Computed values

crystal & symmetry & system & theory & remark & result \\
\hline
Pca2_1 HfO2 (010) slab in vacuum (6 cation layers) & - & polar c axis, coverage of 3 H2O per 26 Å² on each face & HSE06 on r2SCAN+rVV10 geometries & not checked against measurements & relative energy ΔE taking the bulk m-phase (P21/c) and isolated H2O at 0 K as zero -21.0 meV per cation; bulk energy of the parent phase with respect to monoclinic P21/c bulk 72.4 meV per cation \\
argutite (germanium(IV) oxide) & - & V_Ge defect, defect charge -3, electron spin 1/2, point symmetry ~C1 & PBEsol on HSE06 geometries & - & total spin population on the Ge atoms -0.02 electrons; total spin population on the O atoms 1.02 electrons \\
AlN(10-10) fully covered with Al-NH2 and N-H groups (one NH2 per top Al, one H per top N) & - & Si atom (in ClH2Si; bonded to 2 H and Cl, and to 2 N of the surface) of the adsorbed product of the step N-H* + SiH2Cl2 → N-SiH2Cl* + HCl, θ = 1.08 nm⁻² & r2SCAN ΔSCF on r2SCAN+rVV10 geometries & not checked against measurements; the product may have lower forms & Si 2p3/2 core-level shift (CLS) referenced to Si with 2 H and 2 Cl neighbors in the free SiH2Cl2 molecule -3.72 eV; initial-state ΔBE of Si 2p3/2 (reference: Si bonded to 2 H and 2 Cl in SiH2Cl2 vapor) -2.35 eV; final-state (relaxation) contribution to the Si 2p3/2 binding-energy shift vs Si bound to 2 H and 2 Cl in gaseous SiH2Cl2 -1.37 eV \\
wurtzite GaN alloyed with Mg and Ge at 12.5% and 12.5% of the cation sites, respectively & - & zero stress, single Ga36Mg6Ge6N48 SQS, monodomain state & r2SCAN+rVV10 & this method missed its lab check & piezoelectric coefficient d33 3.2 pm/V; piezoelectric coefficient d31 -1.6 pm/V; piezoelectric coefficient d15 -3.4 pm/V; thin-film piezoelectric coefficient d33,f along c, substrate-clamped 2.39 pm/V \\
first intermediate in the wet etching of silicon nitride by OH⁻(aq), modeled as Si-N bond breaking in the Si(NH2)2F-NHSiH3 cluster & - & 1 further explicit water, etchant at 1 mol/L, associative path; at this point: adduct & ωB97M-V/SMD//B3LYP-D4 & - & Wiberg bond index (WBI) for the Si-N bond to the departing group 0.69; IAO-derived charge of the silicon center 1.78 e; IAO charge on the leaving N -1.19 e; Si-O Wiberg bond order (new bond) 0.56 \\
a regular Si-Si bond near the interface of Si4O5N2 on Si(001) & - & 0.1 Å into the amorphous Si4O5N2 from interface 2, at a site bonded to 1 N + 3 Si, Fermi level at the VBM of Si & HISS & one site in one model; a lower state of another sort isn't counted; not checked against measurements & E_f(q = 0) relative to the neutral as-built site 0.00 eV \\
(0001)-oriented crystalline SiO2 (α-quartz) with 9.7 geminal surface hydroxyls per nm² & - & N atom (in a molecule with no bond to the surface; bonded to 2 H and 2 C; donating 2 H bonds to O) of intact adsorbed HNMe2, θ = 0.70 nm⁻² & r2SCAN+rVV10 & - & shortest N-H bond distance 1.03 Å; maximum N–H bond length 1.18 Å; bond distance R(N–C) 1.47 Å; shortest H···O distance as hydrogen-bond donor 1.31 Å; height z (z = 0 at the top heavy atom of the adsorbate-free surface) 1.8 Å \\
amorphous In-Ga-O with In:Ga = 1:5 & - & Ga atom (neighbours O at 1.96, 2.02, 2.04, 2.06 and 2.23 Å; H at 1.61 Å; nearest metal Ga at 2.99 Å; 1.61 Å from the defect) at interstitial H (charge -1; as H on metal; nearest metals Ga at 1.6 Å, Ga at 2.6 Å, Ga at 3.1 Å, Ga at 3.2 Å and Ga at 3.3 Å) & HSE06 ΔSCF on r2SCAN geometries & not checked against measurements; a learned potential made the glass; usually not the lowest form at this charge; without the cell's charged background, about 0.2 eV higher per unit of positive charge & XPS chemical shift ΔE_b of the Ga 2p level relative to its mean in the defect-free film -0.49 eV \\
electron-impact ion-pair formation from gas-phase CFBr3 giving CFBr2⁺ and Br⁻ & - & - & ωB97M-V//ωB97X-D3(BJ) & not checked against measurements & 0 K thermochemical threshold energy 7.18 eV \\
fluorinated bixbyite In2O3(111), F areal density 3.4 × 10¹⁴ cm⁻² & - & reaction In(HCOO)3* → In vacancy + In(HCOO)3(g) at a top In atom (originally bonded to 3 O and 3 F), surface unit cell of 1.78 nm² & r2SCAN+rVV10 & not checked against measurements; a state may be metastable & energy to desorb the etch product 5.17 eV \\
single Y atom on free-standing monolayer 1H-MoS2 with a V_MoS6 vacancy complex (one Mo and its six S neighbours missing) & - & - & HSE06+rVV10 on r2SCAN+rVV10 geometries & not checked against measurements; the empty opening is metastable; leaving the opening costs more & cross-layer diffusion barrier starting at the landing site 0.90 eV \\
Si(100)-p(2×2) (clean, buckled dimers) & - & N atom (bonded to 2 C and Ti, and to Si of the surface; one of 2 alike) of intact adsorbed Ti(NMe2)4, θ = 0.85 nm⁻² & PBEsol ΔSCF on r2SCAN+rVV10 geometries & its lab check passed, but had no case like this; partly dissociated, with a bond stretched by over 18% & N 1s core-level binding energy (CLBE, from the surface's pre-adsorption vacuum level, aligned to one measured peak) 404.27 eV \\
D0a MoNi3 & - & crystal structure from r2SCAN, cell edges a, c, b in order of increasing length & PBEsol & - & areal ballistic conductance for transport normal to the (111) plane 0.695 ×10¹⁵ S/m² \\
CHCHCCCHC* → CHCHC* + CCHC* on Ir(211) & - & - & harmonic transition-state theory on optB88-vdW//rev-vdW-DF2 & the same calculation in rev-vdW-DF2 missed its lab check on barriers & log10 k_fwd (s⁻¹) at 200 °C -1.0; log10 k_fwd (s⁻¹) at 300 °C 1.5; log10 k_fwd (s⁻¹) at 400 °C 3.2; log10 of the reverse rate coefficient in s⁻¹ per surface site at 300 °C, for unit coverages of the reacting species -1.9 \\
wurtzite Al0.75Sc0.25N alloyed with Ca and Hf at 4.17% and 4.17% of the cation sites, respectively & - & unstressed, disorder represented by a single Al32Sc12Hf2Ca2N48 quasirandom cell & r2SCAN+rVV10 & - & mean Born effective charge of Al, ⊥ c 2.63 e; mean BEC of Al along c 2.75 e; mean Born effective charge of Hf, ⊥ c 3.61 e; mean BEC of Hf along c 4.10 e; mean Born effective charge of Sc, ⊥ c 3.01 e; mean BEC of Sc along c 3.28 e \\
BaPtIn2 & Cmcm & r2SCAN structure, axes a < c < b & PBEsol + Boltzmann transport with a constant relaxation time & the same calculation in r2SCAN missed its lab check on Hall coefficients for a constant mean free path; the mean Hall coefficient's sign depends on the scattering that is assumed & ordinary low-field Hall coefficient R_H for B ∥ a at 295 K (negative for electrons) -2.28 ×10⁻¹⁰ m³/C; ordinary low-field Hall coefficient R_H for B ∥ b at 295 K (negative for electrons) 5.49 ×10⁻¹⁰ m³/C; ordinary part of the weak-field Hall coefficient at 295 K for H//c (R_H < 0 if electron-like) 0.698 ×10⁻¹⁰ m³/C; directional mean of the ordinary Hall coefficient for ω_cτ ≪ 1 at 295 K (R_H < 0 for electrons) 1.30 ×10⁻¹⁰ m³/C \\
isolated V⁰–Au⁰ atom pair & - & head-on impact, CM-frame energies, lowest electronic state obtained & scalar-relativistic CCSD(T) & not checked against measurements; less sure, as one determinant describes the pair poorly & distance of closest approach r_0 at E = 10 eV 1.585 Å \\
bare monoclinic WO3(001) & - & ordered monolayer of the amine C18H39N (R-NH2 → RNH2*, R = octadecyl), 1.84 molecules per nm², 1 per cell & optB88-vdW on rev-vdW-DF2 geometries & not checked against measurements & reaction energy per molecule relative to the uncoated surface and gas-phase molecules (negative = favorable) -3.50 eV \\
wurtzite AlN with O replacing N at the 180° domain wall on (10-10) & - & IDB*-type zigzag wall, +4% biaxial c-plane strain, defect charge +1, wall area per defect 94 Å², migration under a flat-wall constraint & r2SCAN on r2SCAN+rVV10 geometries & not checked against measurements; uncorrected for its images' field, which can attract the wall & E_b (wall step through the defect, easier direction) 1.906 eV; ΔE‡ of the domain-wall step through the defect, harder direction 2.055 eV; highest overall energy barrier for domain-wall motion past the defect in the easier direction 2.141 eV; overall migration barrier of the domain wall past the defect in the harder direction 2.146 eV \\
CHCCH/PtSi(011), Si-terminated, axes b < a < c & - & - & optB88-vdW//rev-vdW-DF2 & the same calculation in rev-vdW-DF2 missed its lab check & formation energy ΔE_f with respect to gaseous CH4 and H2 3.78 eV \\
reactant complex of the gas-phase ligand exchange Ni(CH2CHCH2)Cp + AlH(CH3)2 → NiHCp + Al(CH2CHCH2)(CH3)2 & - & singlet spin state & PBE0-D3(BJ)//ωB97X-D3(BJ) & not checked against measurements & 298 K enthalpy referenced to the isolated reactants -86.2 kJ/mol \\
gas-phase reaction GaCl(OH)2 → GaCl(OH) + OH & - & - & PBE0-D3(BJ) & not checked against measurements & DH_298 (bond dissociation enthalpy) 404.6 kJ/mol; ΔrS(298 K, 1 bar) 162 J/(mol K) \\
gas-phase reaction Ir(thd)(C2H4)2 + H2 → IrH(C2H4)2 + Hthd & - & thd: 2,2,6,6-tetramethyl-3,5-heptanedionato & r2SCAN-D4//PBE0-D3(BJ) & not checked against measurements & ΔH_298K for the reaction 138.2 kJ/mol \\
bare Ru(0001) & - & reaction Ru(cymene)(chd) → C16H21Ru* + H* (by C-H scission; Ru(cymene)(chd) = (1,3-cyclohexadiene)(p-cymene)ruthenium) at a full inhibitor layer of aniline (bound by aniline → C6H6N* + ½ H2; 1.9 per nm²), 1.57 nm² cell, gas at 10 Pa & transition-state theory on r2SCAN+rVV10 & not checked against measurements; with estimated vibrations & Arrhenius activation energy at 250 °C, relative to the adsorbed state 0.64 eV; log₁₀ of the Arrhenius prefactor for the surface reaction starting from the adsorbed state, in s⁻¹, at 250 °C 12.3; lg(k/s⁻¹) for the reaction starting from the adsorbed state, 250 °C 6.1; log10 of the backward rate constant (s⁻¹) at 250 °C 7.6; log10 of the reaction probability at 250 °C -2.4 \\
gaseous RuO2F & - & name: fluorodioxoruthenium & ωB97M-V//ωB97X-D3(BJ) & not checked against measurements; spin-contaminated & vertical EA 2.87 eV \\
parallel bilayer of H-WTe2 on H-MoTe2 in AbA AbA stacking & - & stacking listed bottom to top, anions in uppercase, layers strained to a common in-plane lattice constant & HSE06-D3(BJ) on r2SCAN+rVV10 geometries & not checked against measurements & potential step (top vacuum minus bottom vacuum) 13.5 mV \\
isolated Si⁰–Co⁰ atom pair & - & pair energy minus the sum of the isolated-atom energies, lowest state found & scalar-relativistic r2SCAN & not checked against measurements; r2SCAN's free Co atom has a configuration that isn't the lowest in CCSD(T) & interatomic potential at 1.4 Å 5.882 eV; interatomic potential at 1.5 Å 2.504 eV; interatomic potential at 1.6 Å 0.142 eV; interatomic potential at 1.8 Å -2.241 eV; interatomic potential at 2 Å -2.981 eV \\
hydroxylated α-Al2O3 substrate, (0001) face, bridging OH site density 15.3 nm⁻² & - & reaction O-AlMe2* + O3 → O-AlMe(OOOMe)* (oxidant's insertion; following O-H* + AlMe3 → O-AlMe2* + CH4; the grafted Al is bonded to one O and one OH of the surface), surface cell area 1.37 nm² & r2SCAN+rVV10 & not checked against measurements; its electronic state is in doubt; the surface has already gained unpaired spins & reactant adsorption energy (negative if bound) -1.60 eV \\
amorphous Al2SiO5 & - & reaction Al-O + HF → Al-F + H-O of one molecule with one Al-O bond, at one 1.8 Å bond picked as typical, with the attacked Al bonded to 4 O, and the leaving O to 3 Al at angles of 123° and 127° to the bond & r2SCAN+rVV10 & this method missed its lab check on reaction energies; a learned potential made the glass; other bonds change too; the search is unsure in glasses with a metal; the molecule falls apart with no barrier; the attacked bond doesn't fully break & energy change on reaction, starting from the free gas and the gas-free glass (negative when favoured) 0.00 eV \\
gas-phase reaction SiF3(NMe2) → SiF3 + NMe2 & - & - & PBE0-D3(BJ) & - & Si-N bond length to the leaving ligand in the reactant 1.671 Å; total WMBO to the leaving ligand 0.89; k_rel (relaxed force constant) of the bond undergoing dissociation 526 N/m; q_Bader(leaving ligand) in the reactant -0.74 e; non-ZPE-corrected dissociation energy to fragments in their unrelaxed geometries 439 kJ/mol \\
Al(N(CH3)2)3 adsorbed on Al/Rh-terminated RhAl(110) precovered with 12.4 F per nm² & - & 1.77 nm² surface supercell & r2SCAN+rVV10//rev-vdW-DF2 & the same calculation in rev-vdW-DF2 missed its lab check on clean surfaces; the surface itself rearranges; the layer rearranges into a higher form than its reference, and a lower one may exist; an adsorbed state may be short-lived; the layer has a lower arrangement that the search missed; may include a further rebuilding of the surface & E_ad (negative = bound) -2.95 eV \\
wolfram & Im-3m, no. 229 & Zr solute atom at an W lattice site, coherent TB on (112), & r2SCAN & - & net atomic charge of Zr from Bader analysis, site nearest the fault plane 1.35 e; nearest-neighbor distance of Zr on the site nearest the fault plane 2.8 Å; zirconium Bader net charge away from the fault (bulk-like site) 1.30 e; Zr nearest-neighbour distance far from the fault plane 2.789 Å; relaxation volume far from the fault 4.3 Å³ \\